First-principles data

Formula & Functional & Remark & Result \\
\hline
Fm-3m Ag(100) on C2/m NbSb2(20-1) & r²SCAN+rVV10 & - & work of interfacial separation 1.59 J m-2; smallest cross-interface atomic separation 2.66 Å; CPD -0.543 eV \\
P-3m1 SrMg2N2(0001) on Fd-3m Ge(111), fit 2 & r²SCAN+rVV10 & - & work of interfacial separation 1.13 J m-2; smallest cross-interface atomic separation 1.88 Å; interface dipole potential step ΔV -1.93 eV \\
Fm-3m copper(111) on top of Fm-3m Co$_{2}$MnGa(111), coincidence cell 2 & r²SCAN+rVV10 & - & work of interfacial separation 3.75 J m-2; smallest cross-interface atomic separation 2.30 Å; CPD 0.516 eV \\
gold(001)/tantalum hemicarbide (01−12) & r²SCAN+rVV10 & - & work of separation (WoS) 3.52 J m-2; adhesion energy W$_{ad}$ (capped at twice the metal's surface energy) 2.79 J m-2; equilibrium wetting angle θ$_{eq}$ 0 degrees; interlayer distance at the interface 1.72 Å \\
Fm-3m neodymium antimonide (100) on top of Pnma germanium selenide (100) & r²SCAN+rVV10 & this method failed a lab check: work of separation & work of interfacial separation 0.677 J m-2 \\
Pm-3m RbAu(110) on F-43m InP(100), fit 2 & r²SCAN+rVV10 & - & work of interfacial separation 0.896 J m-2; smallest cross-interface atomic separation 2.70 Å; interface dipole potential step ΔV -2.17 eV \\
Im-3m lithium(110) on top of Pm-3m TbMg(110) & r²SCAN+rVV10 & - & work of interfacial separation 1.37 J m-2; smallest cross-interface atomic separation 2.79 Å; CPD -0.427 eV \\
P-6m2 TaN(10-10) on P-3m1 CaMg2Bi2(0001), fit 2 & r²SCAN+rVV10 & this method failed a lab check: work of separation & work of interfacial separation 0.912 J m-2 \\
P6$_{3}$/mmc ruthenium(10-10) on top of P4/nmm SrTiN$_{2}$(001) & r²SCAN+rVV10 & this method failed a lab check: work of separation & work of interfacial separation 1.59 J m-2 \\
R-3m KSmS$_{2}$(0001) on top of P6$_{3}$/mmc molybdenum ditelluride (0001) & r²SCAN+rVV10 & - & work of interfacial separation 0.212 J m-2; smallest cross-interface atomic separation 3.45 Å; interface dipole potential step ΔV -1.88 eV \\
Fddd TiSi2(001) on Pm-3m RbAu(110) & r²SCAN+rVV10 & this method failed a lab check: work of separation & work of interfacial separation 0.999 J m-2 \\
Cmcm zirconium monosilicide (010) on top of Pbcn rhodium(III) sulfide (100) & r²SCAN+rVV10 & this method failed a lab check: work of separation & work of interfacial separation 1.83 J m-2 \\
Pm-3m MgPd(100) on top of P-6m2 tungsten carbide (10-10) & r²SCAN+rVV10 & - & work of interfacial separation 3.38 J m-2; smallest cross-interface atomic separation 2.04 Å; CPD -1.02 eV \\
P4$_{2}$/mnm magnesium fluoride (101) on top of P4$_{2}$/mnm magnesium hydride (101), coincidence cell 3 & r²SCAN+rVV10 & - & work of interfacial separation 1.68 J m-2; smallest cross-interface atomic separation 1.97 Å; interface dipole potential step ΔV 0.201 eV \\
Fm-3m PaN(100) on Fm-3m ZrC(100), fit 2 & r²SCAN+rVV10 & - & work of interfacial separation 1.99 J m-2; smallest cross-interface atomic separation 2.54 Å; CPD -0.804 eV \\
Pnnm OsP2(101) on Pm-3m CsCl(110), fit 3 & r²SCAN+rVV10 & - & work of interfacial separation 0.438 J m-2; smallest cross-interface atomic separation 2.58 Å; interface dipole potential step ΔV 1.77 eV \\
Pbcm CaNb2O4(010) on P-3m1 TiS2(0001) & r²SCAN+rVV10 & - & work of interfacial separation 1.42 J m-2; smallest cross-interface atomic separation 2.72 Å; interface dipole potential step ΔV -3.51 eV \\
Fm-3m barium fluoride (110) on top of Pn-3m cuprous oxide (110), coincidence cell 2 & r²SCAN+rVV10 & - & work of interfacial separation 0.882 J m-2; smallest cross-interface atomic separation 1.88 Å; interface dipole potential step ΔV -1.37 eV \\
Fm-3m titanium nitride (100) on top of Pnnm copper diselenide (101), coincidence cell 2 & r²SCAN+rVV10 & - & work of interfacial separation 1.43 J m-2; smallest cross-interface atomic separation 2.61 Å; CPD -2.44 eV \\
P-3m1 barium magnesium niobate (11-20) on top of F-43m indium phosphide (110) & r²SCAN+rVV10 & - & work of interfacial separation 0.971 J m-2; smallest cross-interface atomic separation 2.18 Å; interface dipole potential step ΔV -1.31 eV \\
Pbam Y$_{4}$C$_{5}$(100) on top of Cm InGa$_{3}$N$_{4}$(010) [wurtzite (11-20)] & r²SCAN+rVV10 & this method failed a lab check: work of separation & work of interfacial separation 1.72 J m-2 \\
P4/mmm BaNb$_{4}$O$_{6}$(001) on top of Im-3m tungsten(100) & r²SCAN+rVV10 & - & work of interfacial separation 2.71 J m-2; smallest cross-interface atomic separation 2.09 Å; CPD -1.11 eV \\
Pm-3m Mg$_{3}$NF$_{3}$(100) on top of Pnma yttrium fluoride (010) & r²SCAN+rVV10 & - & work of interfacial separation 0.593 J m-2; smallest cross-interface atomic separation 2.00 Å; interface dipole potential step ΔV -0.678 eV \\
I41/amd BaCu2O2(100) on Cmcm Ta3N5(110) & r²SCAN+rVV10 & - & work of interfacial separation 1.47 J m-2; smallest cross-interface atomic separation 1.94 Å; interface dipole potential step ΔV -2.16 eV \\
P6$_{3}$/mmc Ti$_{2}$GaC(0001) on top of Fm-3m lutetium monosulfide (100), coincidence cell 2 & r²SCAN+rVV10 & - & work of interfacial separation 2.41 J m-2; smallest cross-interface atomic separation 2.57 Å; CPD 2.42 eV \\
R-3m LiRhO$_{2}$(10-14) on top of Fm-3m lead sulfide (100) & r²SCAN+rVV10 & - & work of interfacial separation 1.13 J m-2; smallest cross-interface atomic separation 2.40 Å; interface dipole potential step ΔV 0.587 eV \\
Pnma Ni2Si(001) on Pna21 CdP2(100) & r²SCAN+rVV10 & this method failed a lab check: work of separation & work of interfacial separation 1.75 J m-2 \\
Fm-3m strontium sulfide (100) on top of P6$_{3}$mc cadmium selenide (10-10) & r²SCAN+rVV10 & - & work of interfacial separation 0.459 J m-2; smallest cross-interface atomic separation 2.64 Å; interface dipole potential step ΔV -1.86 eV \\
Pm-3m scandium fluoride (110) on top of F-43m indium phosphide (110) & r²SCAN+rVV10 & - & work of interfacial separation 0.858 J m-2; smallest cross-interface atomic separation 2.23 Å; interface dipole potential step ΔV 1.83 eV \\
Im-3m lithium(100) on top of I4/mmm Ba$_{2}$ZrS$_{4}$(001) & r²SCAN+rVV10 & this method failed a lab check: work of separation & work of interfacial separation 0.842 J m-2 \\
silver(111)/beryllium aluminate (100) & r²SCAN+rVV10 & this method failed a lab check: a work of adhesion's change between two substrates & work of separation (WoS) 1.14 J m-2; adhesion energy W$_{ad}$ (capped at twice the metal's surface energy) 1.14 J m-2; equilibrium wetting angle θ$_{eq}$ 94.5 degrees \\
Pnma germanium monosulfide (100) on top of P-3m1 zirconium disulfide (0001) & r²SCAN+rVV10 & - & work of interfacial separation 0.333 J m-2; smallest cross-interface atomic separation 3.13 Å; interface dipole potential step ΔV -0.416 eV \\